First-principles data

carbon dangling bond (C on a top-layer Si site, with three C neighbors) near the interface between SiO2 and the polar faces of 4H-SiC (model 4), 0.9 Å into the 4H-SiC from interface 1, the Si face, (0001), of 4H-SiC against SiO2, total charge 0, reaction: C• + H2S → C-SH + H by r2SCAN+rVV10 + transition-state theory with a kT/h prefactor (remark: one path at one site in one model; the released atom ends up bonded, not free; not checked against measurements) → log10(k_f/s⁻¹) with zero-point energy correction at 125 °C 2.7, log10(k_f/s⁻¹) with zero-point energy correction at 400 °C 7.1, log10(k_rev/s⁻¹) with zero-point energy correction at 125 °C -13.5, log10(k_rev/s⁻¹) with zero-point energy correction at 400 °C -2.5
normal Zn-O bond near the interface of a-SiO2 on a-InGaZnO4, 0.6 Å into the amorphous SiO2 from interface 1, total charge 0, reaction: Zn-O + HCl → Zn-Cl + H-O by HISS + transition-state theory with a kT/h prefactor (remark: one path at one site in one model; not checked against measurements) → log10(k_f/s⁻¹) with zero-point energy correction at 125 °C -20.7, log10(k_f/s⁻¹) with zero-point energy correction at 400 °C -6.7, log10(k_rev/s⁻¹) with zero-point energy correction at 125 °C 7.8, log10(k_rev/s⁻¹) with zero-point energy correction at 400 °C 10.1
a Ge dangling bond (backed by two Ge and one Si) near the interface of SiO2 on relaxed Si0.25Ge0.75(001), 0.5 Å into the Si0.25Ge0.75 from interface 2, total charge 0, reaction: Ge-H → bare Ge + H in a nearby bond by HSE06 + transition-state theory with a kT/h prefactor (remark: one path at one site in one model; this method missed its lab check) → log10(k_f/s⁻¹) with zero-point energy correction at 125 °C -16.5, log10(k_f/s⁻¹) with zero-point energy correction at 400 °C -4.3
Si0.75Ge0.25(110)/SiO2 interface with Si0.75Ge0.25 pseudomorphically strained to Si, Si dangling bond (backed by three Si, a centre of the Pb family) near the interface, 0.9 Å into the Si0.75Ge0.25 from interface 1, total charge 0, reaction: Si• + HF → Si-F + H by RPBE + transition-state theory with a kT/h prefactor (remark: one path at one site in one model; the released atom ends up bonded, not free; not checked against measurements) → log10(k_f/s⁻¹) with zero-point energy correction at 125 °C 4.4, log10(k_f/s⁻¹) with zero-point energy correction at 400 °C 8.1, log10(k_rev/s⁻¹) with zero-point energy correction at 125 °C 0.1, log10(k_rev/s⁻¹) with zero-point energy correction at 400 °C 5.6
an O vacancy near the interface of Hf0.5Zr0.5O2/SiO2 on Si(001), 1.7 Å into the amorphous Hf0.5Zr0.5O2 from interface 2, the first interface of SiO2 with Hf0.5Zr0.5O2, total charge +1, reaction: H in the O vacancy → the vacancy + H on a nearby anion by HISS + transition-state theory with a kT/h prefactor (remark: one path at one site in one model; not checked against measurements) → log10(k_f/s⁻¹) with zero-point energy correction at 125 °C -13.9, log10(k_f/s⁻¹) with zero-point energy correction at 400 °C -2.7, log10(k_rev/s⁻¹) with zero-point energy correction at 125 °C 9.7, log10(k_rev/s⁻¹) with zero-point energy correction at 400 °C 11.3
normal Ga-O bond near the interface of a-Al2O3 on a-InGa3Zn2O8, 1.3 Å into the amorphous Al2O3 from interface 1, total charge 0, reaction: among the atoms of Ga-O + H2, a step that breaks H-H and forms O-H and Al-H by RPBE + transition-state theory with a kT/h prefactor (remark: one path at one site in one model; a more direct path may be much lower; a higher saddle may be missing; not checked against measurements) → log10(k_f/s⁻¹) with zero-point energy correction at 125 °C -5.0, log10(k_f/s⁻¹) with zero-point energy correction at 400 °C 2.6, log10(k_rev/s⁻¹) with zero-point energy correction at 125 °C 5.8, log10(k_rev/s⁻¹) with zero-point energy correction at 400 °C 8.9
a regular O atom near the interface of amorphous Al2O3 on amorphous In3GaZn2O8, 2.0 Å into the amorphous Al2O3 from interface 1, total charge +1, reaction: O-H → H on another O, sought towards the channel's middle by r2SCAN + transition-state theory with a kT/h prefactor (remark: one path at one site in one model; not checked against measurements) → log10(k_f/s⁻¹) with zero-point energy correction at 125 °C -7.9, log10(k_f/s⁻¹) with zero-point energy correction at 400 °C 0.8, log10(k_rev/s⁻¹) with zero-point energy correction at 125 °C 1.7, log10(k_rev/s⁻¹) with zero-point energy correction at 400 °C 6.5
interface between SiO2 and Si(001), Si dangling bond (backed by three Si, a model of the Pb1 centre) near the interface, 0.6 Å into the Si from interface 2, total charge 0, reaction: Si-H + H′2 → Si-H′ + HH′ by r2SCAN + transition-state theory with a kT/h prefactor (remark: one path at one site in one model; the same calculation in HSE06 missed its lab check) → log10(k_f/s⁻¹) with zero-point energy correction at 125 °C -18.5, log10(k_f/s⁻¹) with zero-point energy correction at 400 °C -5.4, log10(k_rev/s⁻¹) with zero-point energy correction at 125 °C -21.0, log10(k_rev/s⁻¹) with zero-point energy correction at 400 °C -6.9
Ga dangling bond back-bonded to three N atoms near the interface of Si3N4 on the polar faces of GaN, 0.6 Å into the GaN from interface 1, the Ga face, (0001), of GaN against Si3N4, total charge 0, reaction: Ga• + H2 → Ga-H + H by r2SCAN + transition-state theory with a kT/h prefactor (remark: one path at one site in one model; the released atom ends up bonded, not free; the H2 is bound to the site; not checked against measurements) → log10(k_f/s⁻¹) with zero-point energy correction at 125 °C 6.6, log10(k_f/s⁻¹) with zero-point energy correction at 400 °C 9.4, log10(k_rev/s⁻¹) with zero-point energy correction at 125 °C -0.5, log10(k_rev/s⁻¹) with zero-point energy correction at 400 °C 5.2
a Ga dangling bond (backed by two As and one O) near the interface of Al2O3 on Ga-terminated GaAs(001), 0.8 Å into the GaAs from interface 1, the upper cation-terminated (001) face of GaAs against Al2O3, total charge 0, reaction: Ga-H → H in one of that atom's back bonds by RPBE + transition-state theory with a kT/h prefactor (remark: one path at one site in one model; not checked against measurements) → log10(k_f/s⁻¹) with zero-point energy correction at 125 °C -6.7, log10(k_f/s⁻¹) with zero-point energy correction at 400 °C 1.5, log10(k_rev/s⁻¹) with zero-point energy correction at 125 °C 9.4, log10(k_rev/s⁻¹) with zero-point energy correction at 400 °C 11.1
near-interface oxygen vacancy in a-HfO2/a-InGaZnO4, 2.0 Å into the amorphous InGaZnO4 from interface 2, total charge 0, reaction: the O vacancy + H2 → 2 H on its cations by r2SCAN+rVV10 + transition-state theory with a kT/h prefactor (remark: one path at one site in one model; not checked against measurements) → log10(k_f/s⁻¹) with zero-point energy correction at 125 °C 4.1, log10(k_f/s⁻¹) with zero-point energy correction at 400 °C 7.9, log10(k_rev/s⁻¹) with zero-point energy correction at 125 °C -0.3, log10(k_rev/s⁻¹) with zero-point energy correction at 400 °C 5.3
an As dangling bond (backed by one Al, one Ga and one In) near the interface of Al2O3 on As-terminated In0.5Ga0.5As(001), 1.0 Å into the In0.5Ga0.5As from interface 2, the lower As-terminated (001) face of In0.5Ga0.5As against Al2O3, total charge 0, reaction: As• + H2 → As-H + H by r2SCAN + transition-state theory with a kT/h prefactor (remark: one path at one site in one model; the released atom ends up bonded, not free; not checked against measurements) → log10(k_f/s⁻¹) with zero-point energy correction at 125 °C 4.2, log10(k_f/s⁻¹) with zero-point energy correction at 400 °C 8.0
near-interface oxygen vacancy in a-HfO2/a-InGa3Zn2O8, 0.7 Å into the amorphous InGa3Zn2O8 from interface 2, total charge +1, reaction: H in the O vacancy → the vacancy + H on a nearby anion by HISS + transition-state theory with a kT/h prefactor (remark: one path at one site in one model; may include a change elsewhere in the stack; not checked against measurements) → log10(k_f/s⁻¹) with zero-point energy correction at 125 °C -3.0, log10(k_f/s⁻¹) with zero-point energy correction at 400 °C 3.7
As dangling bond (backed by three Ga) near the interface of HfO2 on GaAs(110), 1.2 Å into the GaAs from interface 2, the lower (110) face of GaAs against HfO2, total charge 0, reaction: As• + H2 → As-H + H by HSE06 + transition-state theory with a kT/h prefactor (remark: one path at one site in one model; the dangling bond's spin starts on another atom; the released atom ends up bonded, not free; not checked against measurements) → log10(k_f/s⁻¹) with zero-point energy correction at 125 °C 4.5, log10(k_f/s⁻¹) with zero-point energy correction at 400 °C 8.1, log10(k_rev/s⁻¹) with zero-point energy correction at 125 °C 3.3, log10(k_rev/s⁻¹) with zero-point energy correction at 400 °C 7.5
•N=Si2 center near the interface of Si3N4 on Si(001), 0.5 Å into the amorphous Si3N4 from interface 2, total charge 0, reaction: N• + H2 → N-H + H by r2SCAN+rVV10 + transition-state theory with a kT/h prefactor (remark: one path at one site in one model; the released atom ends up bonded, not free; a carrier stays in the bands, so the reacting atoms have another charge; not checked against measurements) → log10(k_f/s⁻¹) with zero-point energy correction at 125 °C 10.7, log10(k_f/s⁻¹) with zero-point energy correction at 400 °C 11.9, log10(k_rev/s⁻¹) with zero-point energy correction at 125 °C -5.4, log10(k_rev/s⁻¹) with zero-point energy correction at 400 °C 2.3
an O vacancy near the interface of GeO2 on Ge(001), 1.9 Å into the amorphous GeO2 from interface 1, total charge 0, reaction: Ge-Ge + H2 → Ge-H + H-Ge by r2SCAN+rVV10 + transition-state theory with a kT/h prefactor (remark: one path at one site in one model; not checked against measurements) → log10(k_f/s⁻¹) with zero-point energy correction at 125 °C -14.7, log10(k_f/s⁻¹) with zero-point energy correction at 400 °C -3.2, log10(k_rev/s⁻¹) with zero-point energy correction at 125 °C -7.5, log10(k_rev/s⁻¹) with zero-point energy correction at 400 °C 1.1